Crystal  Symmetry  System  Functional  Remark  Result  measured
Ga2AlPAs2  I-4m2, No. 119  -  optB88-vdW  -  hole effective mass (harmonic mean over directions) 0.143 m₀; shear modulus (VRH average) 43.44 GPa; Young's modulus (Voigt–Reuss–Hill average) 107.0 GPa; elastic stiffness constant C11 132.0 GPa; elastic stiffness constant C12 20.93 GPa  -
ordered Ge1.5Si1.5N4  Pm, No. 6  +1.6% isotropic strain within the (010) plane  PBEsol  doubtful  hole effective mass (harmonic mean over directions) 4.707 m₀  -
MgCdZn2O4  Pmm2  -3% biaxial strain in the (100) plane, other dimensions held  r2SCAN  doubtful  hole effective mass (harmonic mean over directions) 0.723 m₀  -
8H-carborundum  -  -  PBE  -  hole effective mass (harmonic mean over directions) 0.620 m₀  SiC (4H, P63mc): hole mass 1 m_e (300 K)
GeC7  P-43m, No. 215  +1% biaxial strain parallel to (001), zero out-of-plane strain  PBEsol  -  hole effective mass (harmonic mean over directions) 0.341 m₀; ΔE vs. the undeformed cell 3.616 meV/atom; mean in-plane stress σ_∥ (positive = tensile) 8.153 GPa  -
H2SeO4  P212121, No. 19  -0.5% uniaxial strain parallel to [010]  r2SCAN+D3(BJ)  doubtful  hole effective mass (harmonic mean over directions) 4.742 m₀  -
Ba2Bi2O5  P21/c, No. 14  +2.4% isotropic strain within the (001) plane  BLYP  -  hole effective mass (harmonic mean over directions) 1.606 m₀  -
otavite (cadmium(II) carbonate)  R-3c, No. 167  +3% isotropic strain within the (0001) plane  rVV10  -  hole effective mass (harmonic mean over directions) 1.729 m₀; ΔE vs. the undeformed cell 9.798 meV/atom; mean in-plane stress σ_∥ (positive = tensile) 4.625 GPa  -
Mg2Zn3S4Se  R3m  +4.5% biaxial strain in the (0001) plane  PBEsol  -  hole effective mass (harmonic mean over directions) 0.500 m₀; ΔE vs. the undeformed cell 29.11 meV/atom; mean in-plane stress σ_∥ (positive = tensile) 4.713 GPa  -
ordered Zn0.5Cd0.5PS3  -  2D sheet, strained -1% along both in-plane axes  PBE  -  hole effective mass (harmonic mean over directions) 0.679 m₀; ΔE vs. the undeformed cell 2.018 meV/atom; mean in-plane stress (σ_xx + σ_yy)/2 (negative in compression) -0.888 N/m  -
Ga2AlN3  C2/m  -  PBE  -  hole effective mass (harmonic mean over directions) 0.665 m₀  -
titanyl fluoride (TiOF2)  P4/mmm, No. 123  at 4.5 GPa  PBEsol  -  hole effective mass (harmonic mean over directions) 0.518 m₀  -
ordered Sr0.5Ca1.5ZnN2  Amm2, No. 38  -0.75% isotropic strain within the (001) plane  LDA  doubtful  hole effective mass (harmonic mean over directions) 0.763 m₀  -
AlBN2  R3m, No. 160  -1% isotropic strain within the (0001) plane  PBEsol  doubtful  hole effective mass (harmonic mean over directions) 0.714 m₀  -
AgAl5Se8  F-43m, No. 216  -4.5% isotropic strain within the (001) plane  PBE  doubtful  hole effective mass (harmonic mean over directions) 0.662 m₀  -
senarmontite (antimony sesquioxide)  -  -  r2SCAN+D4  -  hole effective mass (harmonic mean over directions) 2.162 m₀  -
ScInAl2As4  P3m1, No. 156  +1.5% isotropic strain within the (0001) plane  LDA  -  hole effective mass (harmonic mean over directions) 0.311 m₀; ΔE vs. the undeformed cell 3.762 meV/atom; mean in-plane stress σ_∥ (positive = tensile) 1.628 GPa  -
GaLuO3  R3, No. 146  -  r2SCAN  doubtful  hole effective mass (harmonic mean over directions) 3.353 m₀  -
PbSrTi2O6  Amm2, No. 38  -  PBEsol  doubtful  hole effective mass (harmonic mean over directions) 1.466 m₀  -
RbAg3O2  P-3m1  -  LDA  -  hole effective mass (harmonic mean over directions) 0.733 m₀  -
zinc metasilicate (ZnSiO3)  Ibam, No. 72  under uniaxial strain of +1% in the [010] direction, other dimensions fixed  PBEsol  -  hole effective mass (harmonic mean over directions) 1.610 m₀; ΔE vs. the undeformed cell 0.416 meV/atom; σ_uniaxial (tensile > 0) 1.325 GPa  -
GeSi2N4  P21/m, No. 11  +2% isotropic strain within the (001) plane  PBEsol  -  hole effective mass (harmonic mean over directions) 1.060 m₀  -
PbSO4  Pmn21  -  PBE  doubtful  hole effective mass (harmonic mean over directions) 0.812 m₀  -
HAlO2  -  2D sheet, uniaxial strain ε_yy = -1.2%, y in-plane and ⊥ shortest lattice vector  revPBE  -  hole effective mass (harmonic mean over directions) 0.794 m₀; ΔE vs. the undeformed cell 0.933 meV/atom; uniaxial stress as force per unit width (positive for tension) -1.920 N/m  -